formula & symmetry & system & theory & remark & result \\
\hline
V₃S₃Se₂Te & P3m1 & - & HSE06+D3(BJ) & doubtful: it includes the strain energy of another functional's geometry & formation energy -0.89 eV atom⁻¹ \\
ordered Ba₀.₂₅Ca₀.₇₅O & Pm3̄m & on the lattice of SrCa3O4 & HSE06 hybrid DFT & - & mean NN distance 2.456 angstrom; mean bond length between the Ba site and its 6 nearest neighbours 2.456 angstrom \\